DFT results

formula & symmetry & system & method & remark & result \\
\hline
Y4Hf3O12 & P-1 & - & r2SCAN meta-GGA & - & ρ 7.20 g cm⁻³; energy relative to the most stable decomposition products -16 meV/atom; cohesive energy Ec 7.54 eV/atom \\
Cr4AlB6 & Cmmm & (010) surface & r2SCAN meta-GGA & - & work function Φ 4.0 eV \\
Sc4Se3S & Cmmm & (201) surface & DFT (PBEsol) & - & work function Φ 3.1 eV \\
BaGaIO6 & P312 & - & HSE06 hybrid DFT & - & calculated smallest valence-to-conduction band separation at the same k-point 4.68 eV; calculated energy gap including spin-orbit interaction 4.59 eV; ρ 5.34 g cm⁻³; energy relative to the most stable decomposition products -49 meV/atom \\
MoI3 & P6_3/mcm & temperature: 300, mass of: I, mass: 79.9 & Boltzmann equation in r2SCAN+U+rVV10, with I's mass set to 79.9 & without scattering by spins & Tr(κph)/3 at T = 300 K from the phonon Boltzmann equation at the r2SCAN+U level, with one atomic species assigned a different mass 2.89 W/(m K); phonon thermal conductivity κph in the best heat-conducting direction at 300 K with the mass of one atomic species altered (Boltzmann transport, r2SCAN with a Hubbard U correction) 7.52 W/(m K); κ_lat along the lowest-conductivity axis (T = 300 K, BTE, r²SCAN+U, mass of one atomic species changed) 0.58 W/(m K); κL,max/κL,min at 300 K with the mass of one element modified (r²SCAN+U, BTE) 12.94; average isotopically pure lattice thermal conductivity at 300 K (BTE, r2SCAN+U, atomic mass of one element modified) 2.99 W/(m K); a-axis lattice thermal conductivity at 300 K (BTE, r2SCAN+U, atomic mass of one element modified) 0.58 W/(m K) \\
CrTiSbO6 & P4_2nm & temperature: 300, grain: 50 & Boltzmann equation in PET-OMat, on a structure that the potential relaxed and DFT didn't & without scattering by spins & average lattice thermal conductivity at 300 K from the Boltzmann transport equation with a machine-learned potential 15.03 W/(m K); lattice thermal conductivity along the most conductive direction at 300 K from the Boltzmann transport equation with a machine-learned potential 16.16 W/(m K); phonon thermal conductivity κph in the direction where it is lowest, from the Boltzmann equation with an ML potential at 300 K 14.46 W/(m K); anisotropy factor κ_lat(max)/κ_lat(min) at T = 300 K from the BTE with MLIP force constants 1.12; mean lattice contribution to the thermal conductivity at 300 K with all elements monoisotopic (Boltzmann equation, machine-learnt potential) 15.12 W/(m K); κL along a at 300 K (MLIP, BTE) 14.46 W/(m K) \\
Bi2SiO5 & C2/c & - & HSE06 hybrid DFT & - & calculated smallest valence-to-conduction band separation at the same k-point 4.16 eV; ρ 7.82 g cm⁻³ \\
K3Ag9Sb4S12 & I-4 & - & an optimally tuned hybrid (PBE-based, with a spin-orbit correction) & - & min. direct gap minus Eg (optimally tuned hybrid DFT) 0.08 eV \\
GdMoO4Br & P-1 & - & r2SCAN meta-GGA & the magnetic order is undecided & magnetization M 0.0 μ_B/atom \\
TaMo7 & Im-3m & spin-orbit: if heavy & the Boltzmann equation for a metal (on r2SCAN's electron-phonon coupling, with PBEsol's spin-orbit correction) & - & resistivity due to phonon scattering at 300 K, calculated with the r2SCAN functional and any correction for spin-orbit interaction 5.08 micro-ohm cm; r2SCAN electron-phonon resistivity at 300 K in the lowest-resistivity direction, including any SOC correction 5.08 micro-ohm cm; resistivity anisotropy ρ_max/ρ_min (r2SCAN, with any spin-orbit correction) 1.00; electron λ_mfp (300 K, r2SCAN, any SOC correction applied) 16.6 nm; Drude relaxation time at 300 K (r2SCAN, with any spin-orbit correction) 16.2 fs; 300 K resistivity of 8-nm-wide square nanowires from r2SCAN, corrected for spin-orbit interaction where applicable 15.5 micro-ohm cm \\
Lu3BO6 & Cmc2_1 & - & HSE06 hybrid DFT & - & calculated band-gap energy 6.2 eV \\
InAs2Se6 & C2/c & (010) surface & r2SCAN+rVV10 & - & surface formation energy 0.2 J/m^2 \\
cubic Na2WO4 & - & - & HSE06 hybrid DFT & - & magnetization M 0.0 μ_B/atom \\
cubic AgIn5S8 & - & - & phonons at Γ and the response to a field (r2SCAN) & - & total (electronic + ionic) dielectric constant passed to AMSET 13.1; effective polar optical phonon energy 36 meV \\
Cs2RuO4 & Pnma & gap: HSE06, wavelength: 589, thickness: 200 & r2SCAN with independent particles and HSE06's gap & - & absorption coefficient at 589 nm 0.00 per μm; maximum theoretical power conversion efficiency (PCE) of a solar absorber layer 200 nm thick 3.8 %; IPA optical dielectric constant 3.42 \\
In2(CN2)3 & R-3c & - & BSE on r2SCAN & - & N K-edge linear dichroism 2.17 Mb; energy of the first N K-edge peak below the conduction band minimum (BSE) -0.9 eV \\